Crystal; Symmetry; System; Functional; Remark; Result
Ag2CuTaTe4; P-42m; at 1.5 GPa; LDA; -; V/N 26.4 Å³/atom
Cu2CdTiSTe3; Cm; -; SevenNet-0 (machine-learned potential); -; ΔH_f -0.41 eV atom⁻¹
Nb5Sn; Cmmm; -; r²SCAN; -; "electron-phonon interaction constant lambda 0.713; mean free path of electrons at room temperature 3.098 nm"
SnBi2Se2Te2; R3m; -; GFN1-xTB (tight binding); -; V/N 26.5 Å³/atom
Co5Al3; Im-3m; -; EAM (force field); -; V/N 12.5 Å³/atom
Ba3As2Bi; P-62m; -; r²SCAN; -; "ρ 5.378 g/cm^3; ⟨d_NN⟩ 3.068 Å; unit-cell edge length a 9.039 Å; c-axis length 6.728 Å; d_avg (Bi site to first-shell neighbours) 2.980 Å"
ScCdInO4; R3m; -; GGA-PBEsol; -; K_0 147 GPa
ScMgAu2; P4/mmm; -; HSE; doubtful; average Fermi velocity 8.061 10⁵ m/s